DFT results

| crystal | symmetry | functional | result |
|---|---|---|---|
| CuBSTe | I212121, No. 24 | PBEsol | formation energy from the elements -0.07 eV per atom |
| SrCaIrAuIn4 | P1, No. 1 | LDA | density of states within about 0.4 eV of the Fermi energy 0.462 states/eV per atom |